AlRhF6 (space group R-3, no. 148), uniaxial [1-100] strain of +3% by r²SCAN → static permittivity 5